Simulation summary

Crystal & Case & Method & Remark & Result \\
\hline
adsorbed SiN on Si-terminated C54-TiSi2(111) & - & r2SCAN+rVV10//rev-vdW-DF2 & the same calculation in rev-vdW-DF2 missed its lab check & formation energy relative to NH3(g), SiH4(g) and H2(g) -0.08 eV \\
atomic Si adsorbed on Si-terminated Mo5Si3(110) & - & r2SCAN+rVV10//rev-vdW-DF2 & the same calculation in rev-vdW-DF2 missed its lab check & formation energy with SiH4(g) and H2(g) as reference states 0.06 eV \\
Rh(cyclo[CH2CH2CHCHCH2CHCHCH])(EtCp) adsorbed on Rh(211) & - & rev-vdW-DF2 & this method missed its lab check; some starts fell apart, so it may be short-lived & E_form (ref. Rh(s), CH4(g), H2(g)) 11.29 eV \\
CCHCHCCHCC* on Ru(10-15) & - & rev-vdW-DF2 & this method missed its lab check & formation energy with CH4(g) and H2(g) as reference states 6.11 eV \\
O vacancy occupied by two H in amorphous InGaZnO4 & site average, E_F at the conduction-band edge, referenced to ½O2 and ½H2 & HSE06 (relaxed in HSE06) & a learned potential made the glass; not checked against measurements; some of its traps are shallow in r2SCAN, and may ionise in a larger cell & E_f (q = 0) 3.81 eV \\
cyclo[CCHCHCHCHCH] adsorbed on Ir(211) & - & rev-vdW-DF2 & this method missed its lab check & formation energy with CH4(g) and H2(g) as reference states 4.57 eV \\
SiH2CH3 adsorbed on Si-terminated tetragonal WSi2(112) & - & r2SCAN+rVV10//rev-vdW-DF2 & the same calculation in rev-vdW-DF2 missed its lab check; some starts fell apart, so it may be short-lived & formation energy relative to CH4(g), SiH4(g) and H2(g) -0.72 eV \\
SiCl2SiCl3 adsorbed on Si-terminated CoSi2(111) precovered with 2.0 Co(Cp) per nm² & 1.49 nm² cell & optB88-vdW//rev-vdW-DF2 & the same calculation in rev-vdW-DF2 missed its lab check on clean surfaces & formation energy relative to HCl(g), SiH4(g) and H2(g) -5.86 eV \\
Ti(C2H5)Cl3 adsorbed on Al-terminated γ-TiAl(110) & - & rev-vdW-DF2 & this method missed its lab check & formation energy ΔE_f with respect to solid titanium and gaseous CH4, HCl and H2 -4.58 eV \\
one extra H2O molecule (intact or dissociated into two OH groups) in amorphous In-Ga-Zn-O (In:Ga:Zn = 1:2:1) & at a site beside a void where it rests at charge 0 as two hydroxyls, with O bonded to Ga at 1.83 Å, In at 2.09 Å, and O bonded to In at 2.13 Å, In at 2.28 Å, Fermi level at the conduction band minimum, against water vapour & HSE06 hybrid DFT & a learned potential made the glass; not checked against measurements, and a related check on crystals missed; without dispersion; one site in one model & E_f (q = 0) -0.97 eV \\
CHCHCH(ads) on IrSi(011) (b < a < c setting) with outermost Si layer & - & rev-vdW-DF2 & this method missed its lab check & formation energy with CH4(g) and H2(g) as reference states 2.91 eV \\
nitrogen substituting for oxygen in amorphous gallium zinc oxide with Ga:Zn = 1:5 & E_F at CBM, vs. ½N2 and ½O2, original O-site coordination: 1 Ga (1.87 Å) + 3 Zn (2.02, 2.03, 2.12 Å) & HISS & a learned potential made the glass; not checked against measurements, and a related check on crystals missed; one site in one model & E_f (q = +1) 6.71 eV; E_f (q = -1) 3.58 eV \\